DFT results

zinc-blende GaAs [F-43m], Sb on Ga's site, neutral, 1e20 defects/cm³
functional: r2SCAN + T-matrix and Boltzmann transport
remark: this method missed its lab check; rough, as its electronic state depends on the k-points
lattice thermal conductivity κ_L at 300 K in the mass-only approximation for defect scattering: 35.0 W/(m·K)
LTC at 300 K with the defect modelled solely by changes in interatomic force constants: 16.3 W/(m·K)

rutile germanium dioxide [P42/mnm], substitutional P on the Ge site (P_Ge), charge +1, no free-carrier scattering, 1e20 defects/cm³, averaged over directions
functional: r2SCAN + T-matrix and Boltzmann transport
remark: this method missed its lab check on dopants that give free carriers
lattice thermal conductivity κ_L at 300 K in the mass-only approximation for defect scattering: 50.6 W/(m·K)

β-gallium oxide, substitutional Ca on the Ga site (Ca_Ga), octahedral Ga site, charge -1, no free-carrier scattering, 1e20 defects/cm³, averaged over directions
functional: PBEsol (partly with r2SCAN force constants) + T-matrix and Boltzmann transport
remark: the same calculation in r2SCAN missed its lab check on dopants that give free carriers
lattice thermal conductivity κ_L at 300 K in the mass-only approximation for defect scattering: 16.7 W/(m·K)

carbon [Fd-3m], substitutional Y impurity (Y_C), charge -1, no free-carrier scattering, 1e20 defects/cm³
functional: HSE06 (partly with r2SCAN force constants) + T-matrix and Boltzmann transport
remark: the same calculation in r2SCAN missed its lab check on dopants that give free carriers; from a small supercell, whose images affect the defect strongly
lattice thermal conductivity κ_L at 300 K in the mass-only approximation for defect scattering: 614 W/(m·K)
LTC at 300 K with the defect modelled solely by changes in interatomic force constants: 530 W/(m·K)

zinc-blende indium phosphide [F-43m], substitutional F on the P site (F_P), charge +2, F relaxed off the site, no free-carrier scattering
functional: PBEsol (partly with r2SCAN force constants) + T-matrix and Boltzmann transport
remark: the same calculation in r2SCAN missed its lab check on dopants that give free carriers; the defect's scattering is probably a little low; rough, as an atom is too loosely held to be harmonic
κ_L at 300 K with 1 × 10¹⁷ defects/cm³: 49.4 W/(m·K)
phonon thermal conductivity at 300 K and a defect density of 1 × 10¹⁸ cm⁻³: 42.1 W/(m·K)
phonon thermal conductivity at 300 K and a defect density of 1 × 10¹⁹ cm⁻³: 26.3 W/(m·K)
lattice thermal conductivity κ_L (300 K, 1e20 defects/cm³): 11.3 W/(m·K)

wurtzite aluminum nitride, substitutional Mg on the Al site (Mg_Al), charge -1, no free-carrier scattering, averaged over directions
functional: PBEsol (partly with r2SCAN force constants) + T-matrix and Boltzmann transport
remark: the same calculation in r2SCAN missed its lab check on dopants that give free carriers; the defect's scattering is probably a little low
κ_L at 300 K with 1 × 10¹⁷ defects/cm³: 313 W/(m·K)
phonon thermal conductivity at 300 K and a defect density of 1 × 10¹⁸ cm⁻³: 312 W/(m·K)
phonon thermal conductivity at 300 K and a defect density of 1 × 10¹⁹ cm⁻³: 304 W/(m·K)
lattice thermal conductivity κ_L (300 K, 1e20 defects/cm³): 251 W/(m·K)
κ_L at 300 K with 1 × 10²¹ defects/cm³: 133 W/(m·K)

corundum (alumina), substitutional Ir on the Al site (Ir_Al), neutral, averaged over directions
functional: PBEsol (partly with r2SCAN force constants) + T-matrix and Boltzmann transport
remark: the same calculation in r2SCAN missed its lab check
κ_L at 300 K with 1 × 10¹⁷ defects/cm³: 36.4 W/(m·K)
phonon thermal conductivity at 300 K and a defect density of 1 × 10¹⁸ cm⁻³: 36.1 W/(m·K)
phonon thermal conductivity at 300 K and a defect density of 1 × 10¹⁹ cm⁻³: 33.7 W/(m·K)
lattice thermal conductivity κ_L (300 K, 1e20 defects/cm³): 24.0 W/(m·K)
κ_L at 300 K with 1 × 10²¹ defects/cm³: 10.4 W/(m·K)

wurtzite gallium nitride [P63mc]
functional: HSE06 (partly with r2SCAN force constants) + Boltzmann transport (3- and 4-phonon and isotope scattering)
remark: only informally compared with measurements
phonon thermal conductivity normal to the c-axis at 300 K: 241 W/(m·K)
lattice thermal conductivity along the c axis at 300 K: 233 W/(m·K)
lab value: thermal conductivity 2 W/(cm K) (single crystal, 1e+18 carriers per cm³, along c, 298 K, n-type, laser flash)